Simulation summary

Crystal & Space group & Case & Functional & Remark & Valence band maximum below the vacuum level [eV] \\
\hline
(1 1 0) monoclinic Bi$_{2}$Ti$_{2}$O$_{7}$ surface & C2/m, monoclinic & 11.2 Å thin film & DFT (r2SCAN) & - & 6.34 \\
(1 0 0) tetragonal K$_{3}$NiO$_{2}$ surface & P4$_{2}$/mnm, tetragonal & 9.0 Å thin film & hybrid DFT (HSE06) & - & 2.84 \\
monoclinic HfVSnS$_{6}$ & Cm, monoclinic & two-dimensional (2D) nanosheet, 1-layer & N12 & - & 5.92 \\
GeBiTe3 & P-31m & sheet, 2 layers & r2SCAN+D3(BJ)-ATM & - & 5.24 \\
(0 0 1) orthorhombic BaZnSe$_{2}$ surface & Pnma, orthorhombic & 22.8 Å thin film & vdW-DF3-opt1 & - & 5.09 \\
(0 0 1) tetragonal MgZnO$_{2}$ surface & I4$_{1}$/amd, tetragonal & 10.6 Å thin film & SCAN & - & 4.64 \\
(1 0 0) monoclinic Ga$_{5}$P$_{3}$As$_{2}$ surface & C2, monoclinic & 4.4 Å thin film & DFT (PBEsol) & - & 4.77 \\
B2PAs & I-42d & (110) surface, 8.2 Å film & hybrid DFT (HSE06) & - & 5.96 \\
MgZn4S3Te2 & R3m & (11-20) surface, 6.0 Å film & DFT (LDA) & - & 5.89 \\
(0 1 0) orthorhombic BaMo$_{2}$F$_{8}$ surface & Immm, orthorhombic & 8.3 Å thin film & HSEsol & not the ground state & 6.39 \\
(11$\bar{2}$0) trigonal Pb$_{2}$SnS$_{2}$Te surface & P$\bar{3}$m1, trigonal & 8.5 Å thin film & DFT (PBEsol) & - & 4.48 \\
AgCd2GaSe4 & I-42m & (100) surface, 15.0 Å film & DFT (PBEsol) & - & 5.88 \\